{"compound": "(Zn, Hf)-codoped w-AlN with Zn on 16.7% and Hf on 16.7% of cation sites", "system": "(0001) film, 0% biaxial strain, one Al32Zn8Hf8N48 SQS", "method": "DFT (r2SCAN)", "remark": "not checked against measurements", "longitudinal wave velocity along the c axis at constant electric displacement [km/s]": 7.53}
{"compound": "(Sr, Si)-codoped w-AlN with Sr on 12.5% and Si on 12.5% of cation sites", "system": "unstressed, disorder represented by a single Al36Sr6Si6N48 quasirandom cell", "method": "DFT (r2SCAN)", "longitudinal wave velocity along the c axis at constant electric displacement [km/s]": 9.62}
{"compound": "wurtzite AlN with Sc on 16.7% of the cation sites, with the dopants filling adjacent basal planes in turn", "system": "stress-free, Al40Sc8N48 cell", "method": "DFT (r2SCAN)", "longitudinal wave velocity along the c axis at constant electric displacement [km/s]": 10.17}
{"compound": "wurtzite GaN with Ca on 8.33% of the cation sites and Zr on 8.33% of the cation sites", "system": "(0001) film at 0% biaxial strain, one quasi-random Ga40Ca4Zr4N48 cell", "method": "DFT (PBEsol)", "remark": "not checked against measurements", "longitudinal wave velocity along the c axis at constant electric displacement [km/s]": 7.14}
{"compound": "(Ca, Ti)-codoped w-AlN with Ca on 8.33% and Ti on 8.33% of cation sites", "system": "(0001) film, +2% biaxial strain, one Al40Ca4Ti4N48 SQS", "method": "DFT (LDA)", "remark": "not checked against measurements", "longitudinal wave velocity along the c axis at constant electric displacement [km/s]": 9.23}
{"compound": "wurtzite-structure Al0.75Sc0.25N with 8.33% of its cation sites occupied by Y", "system": "unstressed, disorder represented by a single Al32Sc12Y4N48 quasirandom cell", "method": "hybrid DFT (HSE06)", "longitudinal wave velocity along the c axis at constant electric displacement [km/s]": 8.70}
{"compound": "(Mg, Sn)-codoped w-AlN with Mg on 4.17% and Sn on 4.17% of cation sites", "system": "unstressed, disorder represented by a single Al44Mg2Sn2N48 quasirandom cell", "method": "DFT (LDA)", "longitudinal wave velocity along the c axis at constant electric displacement [km/s]": 10.40}
{"compound": "wurtzite-structure Al0.67Sc0.33N with 8.33% of its cation sites occupied by B", "system": "(0001) film, -2% biaxial strain, one Al28Sc16B4N48 SQS", "method": "r2SCAN+rVV10", "remark": "not checked against measurements", "longitudinal wave velocity along the c axis at constant electric displacement [km/s]": 8.54}
{"compound": "(Li, Si)-codoped w-AlN with Li on 2.08% and Si on 4.17% of cation sites", "system": "unstressed, disorder represented by a single Al45Si2LiN48 quasirandom cell", "method": "DFT (LDA)", "longitudinal wave velocity along the c axis at constant electric displacement [km/s]": 10.89}
{"compound": "(Li, B)-codoped w-ZnO with Li on 16.7% and B on 16.7% of cation sites", "system": "unstressed, disorder represented by a single Zn32Li8B8O48 quasirandom cell", "method": "DFT (r2SCAN)", "remark": "not checked against measurements", "longitudinal wave velocity along the c axis at constant electric displacement [km/s]": 5.89}
{"compound": "wurtzite-structure AlN with 12.5% of its cation sites occupied by Sc", "system": "unstressed, disorder represented by a single Al42Sc6N48 quasirandom cell", "method": "DFT (r2SCAN)", "longitudinal wave velocity along the c axis at constant electric displacement [km/s]": 10.19}
{"compound": "wurtzite AlN with Sc on 25% of the cation sites", "system": "(0001) film at -2% biaxial strain, one quasi-random Al36Sc12N48 cell", "method": "DFT (r2SCAN)", "remark": "not checked against measurements", "longitudinal wave velocity along the c axis at constant electric displacement [km/s]": 9.81}
{"compound": "wz-Zn0.67Mg0.33O with Hf and compensating vacancies on 4.17% and 4.17% of the cation lattice sites, respectively", "system": "unstressed, disorder represented by a single Zn28Mg16Hf2O48 quasirandom cell", "method": "DFT (r2SCAN)", "remark": "not checked against measurements", "longitudinal wave velocity along the c axis at constant electric displacement [km/s]": 5.55}
{"compound": "wurtzite Al0.67Sc0.33N with Mg on 2.08% of the cation sites and Ti on 2.08% of the cation sites", "system": "stress-free, one quasi-random Al30Sc16TiMgN48 cell", "method": "DFT (PBEsol)", "longitudinal wave velocity along the c axis at constant electric displacement [km/s]": 8.32}
{"compound": "(Sr, Sn)-codoped w-AlN with Sr on 4.17% and Sn on 4.17% of cation sites", "system": "unstressed, disorder represented by a single Al44Sr2Sn2N48 quasirandom cell", "method": "DFT (LDA)", "longitudinal wave velocity along the c axis at constant electric displacement [km/s]": 9.94}
{"compound": "wurtzite-structure GaN with 33.3% of its cation sites occupied by Y", "system": "(0001) film, +2% biaxial strain, one Ga32Y16N48 SQS", "method": "r2SCAN+rVV10", "remark": "not checked against measurements", "longitudinal wave velocity along the c axis at constant electric displacement [km/s]": 6.50}